## gaseous AlCl3(PH3), name: trichloro(phosphine)aluminium
ωB97M-V//ωB97X-D3(BJ) results
remark: not checked against measurements; DFT may falsely share the charge between the ion's pieces
adiabatic ionization energy (AIE) with the cation as a loose complex of fragments: 9.92 eV

## gas-phase dissociation Cu(vtms) → Cu + SiMe3(vinyl), vtms: vinyltrimethylsilane
ωB97M-V//ωB97X-D3(BJ) results
remark: not checked against measurements
bond dissociation energy at 0 K: 0.37 eV

## Al$_2$Ti in Cmmm, stoichiometric, a < b
PBEsol + transition-state theory with r²SCAN vibrations results
remark: the same calculation in r2SCAN missed its lab check on diffusion in compounds; a lower path may exist
local Arrhenius slope −k$_B$ ∂ln D/∂(1/T) at 300 °C for net-transport, non-tracer D of Al along c: 2.79 eV
log10 D_Al (cm²/s) at 100 °C, ∥ c, net transport, not tracer: -39.2
log10 D_Al (cm²/s) at 300 °C, ∥ c, net transport, not tracer: -26.1
log10 D_Al (cm²/s) at 400 °C, ∥ c, net transport, not tracer: -22.4

## the reaction TiI4* + H* → TiI3* + HI* on Al-terminated Al3Ti(110)
optB88-vdW//rev-vdW-DF2 results
remark: the same calculation in rev-vdW-DF2 missed its lab check; probably too high; only an estimate, as no saddle converged
activation energy E$_a$ (reference: reactants adsorbed separately): 1.73 eV

## the gas-phase dissociation Mg(NMe2)(OH)⁻ → Mg(OH) + NMe2⁻
ωB97M-V//ωB97X-D3(BJ) results
remark: not checked against measurements
reaction energy for dissociation at 0 K: 2.72 eV

## amorphous mixed oxide of indium, gallium and zinc in the atomic proportions 1:1:4, O atom (neighbours Zn at 1.95 Å (which has 5 O), Zn at 2.02 Å (4 O), Zn at 2.05 Å (4 O), In at 2.09 Å (5 O)), quenched structure 3, no defects, broadening of 1 eV, energy axis shifted so the ZnO peak matches experiment
LAK with a full core hole on r²SCAN geometries results
remark: such values missed their lab check; a learned potential made the glass
E$_{onset}$ (O K-edge, σ = 0.25 Mb): 531.85 eV
center of mass of the O K-edge XAS spectrum between 528 and 548 eV: 538.57 eV
O K-edge XAS peak position (1st of 2 peaks): 535.1 eV
photon energy of O K-edge absorption peak 2 of 2: 542.0 eV

## ionization equilibrium [Ge(H$_3$SiO$_4$)(OH)$_3$] + H$_2$O ⇌ H⁺ + [Ge(H$_3$SiO$_4$)(OH)$_4$]⁻ in water, ligand, in any protonation state: silicate
r²SCAN-D4/SMD//B3LYP-D4 with 12 explicit outer waters results
remark: the same calculation in ωB97M-V/SMD missed its lab check; the method's mean absolute error on like measurements is 2.6 log units
pK_a at 25 °C: 7.2

## gas-phase reaction Mo(N(CH3)2)4 → Mo(CH3NCH2)(N(CH3)2)2 + HN(CH3)2
ωB97M(2)//PBE0-D3(BJ) results
remark: the same calculation in ωB97M-V missed its lab check on main-group barriers; the products need a change of spin
transition-state enthalpy relative to reactants at 298 K, one step: 170.8 kJ mol⁻¹